First-principles data

With r²SCAN, we obtain for an In atom (with a share of the trapped electrons; neighbours O at 2.03, 2.18 and 2.26 Å; nearest metal In at 2.77 Å; 2.91 Å from the defect) at interstitial H (charge -1; as a hydroxyl; nearest metals In at 2.7 Å, In at 2.8 Å, In at 2.9 Å, In at 3.2 Å and In at 3.7 Å) in non-crystalline In2O3 (remark: such values missed their lab check, which had only other elements; a learned potential made the glass; metals trap two of the electrons, and in HSE06 such forms are almost never as stable as charge +1) a C_Q (e²qQ/h) of ¹¹⁵In of -398 MHz and an EFG tensor asymmetry of 0.70.

Calculations on an In atom (bonded to 5 O; 3.69 Å from the defect) at interstitial H (charge -1; as H on metal; nearest metals In at 1.8 Å, In at 1.8 Å, Ga at 3.0 Å, Ga at 3.1 Å and In at 3.3 Å) in In-Ga-O in the amorphous phase (In:Ga at. ratio 2:1) with LAK on r2SCAN geometries (remark: such values missed their lab check, which had only other elements; a learned potential made the glass; usually not the lowest form at this charge) yield a C_Q (e²qQ/h) of ¹¹⁵In of 172 MHz.

Calculations on an In atom (bonded to 5 O; 3.91 Å from the defect) at an O vacancy holding one H (charge -1; as H on metal; the missing O was bonded to 1 In and 2 Ga; nearest metals Ga at 1.8 Å, In at 2.4 Å, Ga at 2.8 Å, In at 3.4 Å and Ga at 3.5 Å) in amorphous multicomponent oxide with In, Ga and Zn cations in a mole ratio of 3:2:1 with LAK on r2SCAN geometries (remark: such values missed their lab check, which had only other elements; a learned potential made the glass; it may ionize in a larger cell; metals trap two of the electrons, and in HSE06 such forms are almost never as stable as charge +1) yield a C_Q (e²qQ/h) of ¹¹⁵In of 240 MHz.

Calculations on an In atom (bonded to 4 O; 3.21 Å from the defect) at an O vacancy holding one H (charge -1; as H on metal; the missing O was bonded to 1 In and 2 Ga; nearest metals Ga at 1.6 Å, In at 1.7 Å, Ga at 2.1 Å, In at 3.5 Å and In at 3.6 Å) in amorphous multicomponent oxide with In, Ga and Zn cations in a mole ratio of 4:1:1 with r²SCAN (remark: such values missed their lab check, which had only other elements; a learned potential made the glass; it may ionize in a larger cell; metals trap two of the electrons, and in HSE06 such forms are almost never as stable as charge +1; the sign means little, as η is near 1) yield a C_Q (e²qQ/h) of ¹¹⁵In of 122 MHz and an EFG tensor asymmetry of 0.96.

Calculations on an In atom (bonded to 5 O; 3.82 Å from the defect) at an O vacancy holding two H (charge 0; as two H on metals; the missing O was bonded to 1 In, 1 Ga and 2 Zn; nearest metals Zn at 1.9 Å, Zn at 2.0 Å, In at 2.2 Å, Ga at 2.3 Å and Ga at 3.6 Å) in amorphous multicomponent oxide with In, Ga and Zn cations in a mole ratio of 1:4:1 with r²SCAN (remark: such values missed their lab check, which had only other elements; a learned potential made the glass; includes a lasting rearrangement of the glass) yield a C_Q (e²qQ/h) of ¹¹⁵In of 118 MHz and an EFG tensor asymmetry of 0.65.

With LAK on r2SCAN geometries, we obtain for an In atom (bonded to 5 O; to 6 O without the defect; 2.75 Å from the defect) at an O vacancy holding two H (charge 0; as two H on metals; the missing O was bonded to 4 In; nearest metals In at 2.1 Å, In at 2.3 Å, In at 2.4 Å, In at 2.8 Å and Zn at 3.7 Å) in amorphous In-Zn oxide (In:Zn = 2:1) (remark: such values missed their lab check, which had only other elements; a learned potential made the glass) a C_Q (e²qQ/h) of ¹¹⁵In of -120 MHz.

With r²SCAN, we obtain for an In atom (bonded to 5 O; 3.54 Å from the defect) at interstitial H (charge -1; as H on metal; nearest metals In at 1.7 Å, In at 2.0 Å, In at 3.0 Å, In at 3.3 Å and In at 3.4 Å) in In-Ga-O in the amorphous phase (In:Ga at. ratio 3:1) (remark: such values missed their lab check, which had only other elements; a learned potential made the glass; usually not the lowest form at this charge) a C_Q (e²qQ/h) of ¹¹⁵In of -92 MHz and an EFG tensor asymmetry of 0.68.

Calculations on an In atom (bonded to 4 O; 3.83 Å from the defect) at an O vacancy holding one H (charge +1; as H on metal; the missing O was bonded to 1 In and 2 Ga; nearest metals Ga at 1.6 Å, Ga at 2.8 Å, In at 2.8 Å, In at 2.9 Å and Zn at 3.2 Å) in amorphous multicomponent oxide with In, Ga and Zn cations in a mole ratio of 1:2:1 with LAK on r2SCAN geometries (remark: such values missed their lab check, which had only other elements; a learned potential made the glass) yield a C_Q (e²qQ/h) of ¹¹⁵In of 198 MHz.

With HSE06 on r2SCAN geometries, we obtain for an In atom (bonded to 5 O; to 6 O without the defect; 2.12 Å from the defect) at an O vacancy with one H 2.5 Å away (charge -1; as H on metal; the missing O was bonded to 1 In and 3 Zn; the metals nearest to the vacant site are Zn at 1.5 Å, Zn at 1.7 Å, In at 2.1 Å, Zn at 2.1 Å and Zn at 3.1 Å) in In-Zn-O in the amorphous phase (In:Zn at. ratio 1:3) (remark: such values missed their lab check, which had only other elements; a learned potential made the glass; it may ionize in a larger cell; metals trap two of the electrons, and in HSE06 such forms are almost never as stable as charge +1) a C_Q (e²qQ/h) of ¹¹⁵In of -115 MHz.

With r2SCAN with semicore states, we obtain for an In atom (bonded to 6 O at 2.05 to 2.51 Å) in amorphous multicomponent oxide with In, Ga and Zn cations in a mole ratio of 5:1:3 (quenched structure 5, no defects) (remark: such values missed their lab check, which had only other elements; a learned potential made the glass) a C_Q (e²qQ/h) of ¹¹⁵In of 268 MHz.

Calculations on an In atom (bonded to 5 O; 2.91 Å from the defect) at interstitial H (charge -1; as a hydroxyl; nearest metals Ga at 2.3 Å, Zn at 2.5 Å, Zn at 2.8 Å, Ga at 2.9 Å and In at 2.9 Å) in amorphous multicomponent oxide with In, Ga and Zn cations in a mole ratio of 2:3:1 with LAK on r2SCAN geometries (remark: such values missed their lab check, which had only other elements; a learned potential made the glass; it may ionize in a larger cell; metals trap two of the electrons, and in HSE06 such forms are almost never as stable as charge +1) yield a C_Q (e²qQ/h) of ¹¹⁵In of 128 MHz.

Calculations on an In atom (bonded to 5 O; to 6 O without the defect; 3.53 Å from the defect) at an O vacancy (charge +2; the missing O was bonded to 3 In and 1 Zn; nearest metals In at 2.0 Å, Zn at 2.2 Å, In at 2.4 Å, In at 2.5 Å and In at 3.5 Å) in In-Zn-O in the amorphous phase (In:Zn at. ratio 1:1) with HSE06 on r2SCAN geometries (remark: such values missed their lab check, which had only other elements; a learned potential made the glass; the sign means little, as η is near 1) yield a C_Q (e²qQ/h) of ¹¹⁵In of 199 MHz.

Calculations on an In atom (bonded to 6 O at 2.05 to 2.62 Å) in In-Zn-O in the amorphous phase (In:Zn at. ratio 5:1) (quenched structure 4, no defects) with LAK on r2SCAN geometries (remark: such values missed their lab check, which had only other elements; a learned potential made the glass) yield a C_Q (e²qQ/h) of ¹¹⁵In of 285 MHz.

Calculations on an In atom (bonded to 5 O and 1 H; to 5 O without the defect; 2.10 Å from the defect) at interstitial H (charge -1; as H on metal; nearest metals Ga at 1.8 Å, In at 2.0 Å, In at 2.1 Å, Ga at 3.0 Å and Ga at 3.6 Å) in In-Ga-O in the amorphous phase (In:Ga at. ratio 1:2) with HSE06 on r2SCAN geometries (remark: such values missed their lab check, which had only other elements; a learned potential made the glass; usually not the lowest form at this charge) yield a C_Q (e²qQ/h) of ¹¹⁵In of 242 MHz.

With LAK on r2SCAN geometries, we obtain for an In atom (bonded to 6 O; to 5 O without the defect; 2.61 Å from the defect) at interstitial H (charge +1; as a hydroxyl; nearest metals Ga at 2.4 Å, In at 2.6 Å, Ga at 2.6 Å, In at 2.9 Å and In at 2.9 Å) in amorphous In-Ga-Zn oxide (In:Ga:Zn = 3:1:1) (remark: such values missed their lab check, which had only other elements; a learned potential made the glass) a C_Q (e²qQ/h) of ¹¹⁵In of 277 MHz.

With r²SCAN, we obtain for an In atom (bonded to 4 O; 3.42 Å from the defect) at an O vacancy holding one H (charge +1; as H on metal; the missing O was bonded to 1 In and 2 Ga; nearest metals Ga at 1.9 Å, In at 2.3 Å, Ga at 2.8 Å, In at 3.5 Å and In at 3.6 Å) in In-Ga-O in the amorphous phase (In:Ga at. ratio 1:1) (remark: such values missed their lab check, which had only other elements; a learned potential made the glass) a C_Q (e²qQ/h) of ¹¹⁵In of 348 MHz and an EFG tensor asymmetry of 0.63.